Simulation summary

| crystal | symmetry | system | functional | remark | mean electron effective mass [m_e] |
|---|---|---|---|---|---|
| orthorhombic ordered GeS0.5Te0.5 | Pmc21, orthorhombic | 2D sheet, 1 layer | rSCAN | doubtful | 0.60 |
| orthorhombic As1 P1 Sr2 Zn1 | Cmc21, orthorhombic | - | HISS | doubtful | 0.22 |
| orthorhombic B1 Ba1 F5 | Amm2, orthorhombic | - | PBEsol | - | 0.54 |
| orthorhombic lead cadmium sulfide (Pb4CdS5) | Immm, orthorhombic | - | r²SCAN | - | 0.23 |
| hexagonal I7 Ta3 Te1 | P63mc, hexagonal | 2D sheet, 2 layers | HISS+SOC | doubtful | 1.46 |
| orthorhombic bismuth gallium oxide (BiGaO3) | Pmc21, orthorhombic | - | HISS | - | 0.43 |
| hexagonal Se1 Te2 | P63mc, hexagonal | - | rVV10 | doubtful: the gap is so narrow that the bands may be inverted | 0.08 |
| Ca3Sn2PbHg3O6Cl6 | Cm | - | r²SCAN | - | 0.83 |
| Sn2S3Se | P-1 | - | PBEsol+D3(BJ) | doubtful: differences from other cells or methods may come from unequal k-meshes, smearings or other settings | 0.39 |
| monoclinic Al2 As2 Ga3 N3 | C2, monoclinic | - | MS-PBEl | - | 0.12 |
| tetragonal Hf2RuPdBi2 intermetallic | I-42d, tetragonal | - | HSE06 | - | 0.22 |
| orthorhombic Br1 F4 I3 Rb4 | Amm2, orthorhombic | - | r²SCAN | - | 0.96 |
| rhombohedral H2 S2 Se1 Th2 | R-3m, rhombohedral | 2D sheet, 2 layers | HSE06+D3(BJ) | - | 0.51 |
| monoclinic Cd5 Hg1 S3 Se3 | Cm, monoclinic | - | GLLB-SC | - | 0.11 |
| monoclinic barium niobium oxide (Ba2Nb2O7) | C2/m, monoclinic | - | r2SCAN+rVV10 | - | 0.57 |
| tetragonal As1 Cd4 I1 Se2 | I-4, tetragonal | - | PBEsol | - | 0.05 |
| CaMgP2Se6 | R3 | sheet, 1 layer | MGGAC | - | 0.47 |
| RbLiH2Cl4 | I222 | - | AM05 | - | 0.48 |
| rhombohedral hafnium nickel silicide (HfNiSi) | R-3m, rhombohedral | - | r2SCAN+rVV10 | doubtful: the gap is so narrow that the bands may be inverted | 3.13 |
| rhombohedral Li2 O6 Te1 Ti1 | R3, rhombohedral | - | r²SCAN | doubtful | 1.25 |
| monoclinic La4 Mg4 N4 O3 S1 | Cm, monoclinic | - | vdW-DF2 | - | 0.45 |
| orthorhombic Ba2 Bi3 Li1 O12 Sr2 | Fmmm, orthorhombic | - | mBJ | - | 0.46 |
| monoclinic ordered WS1.5Te0.5 | C2/m, monoclinic | 2D sheet, 4 layers | r2SCAN+D3(BJ) | - | 0.53 |
| AlGaP2Te4Se4 | P1 | - | SCAN | - | 0.59 |